Simulation summary

Crystal; Space group; Functional; Remark; Formation energy [eV/atom]; measured
tetragonal In₄SnTe₅; I4/mmm; r2SCAN+D3(BJ)+SOC; doubtful: it includes the strain energy of another functional's geometry; -0.35; -
monoclinic VRh; P2/m; mBEEF; doubtful: it includes the strain energy of another functional's geometry; -0.49; -
tetragonal WB; -; r2SCAN+SOC; doubtful: it includes the strain energy of another functional's geometry; -0.36; formation enthalpy = -71.1 kJ/mol (tetragonal, 298 K)
monoclinic Zr₃Pt₂Ni; P2₁/m; BEEF-vdW; doubtful: it includes the strain energy of another functional's geometry; -0.82; -
monoclinic TlCu₃S₂; C2/m; r2SCAN; -; -0.30; formation enthalpy = -145.8 kJ/mol (298 K, EMF)
monoclinic Sc₃IrRhCu; C2/m; r2SCAN; -; -0.84; -
K2OsRuO6; R-3m; PBEsol; doubtful; -1.31; -
monoclinic Ge₅Si; P2₁; BLYP; doubtful: it includes the strain energy of another functional's geometry; 0.30; -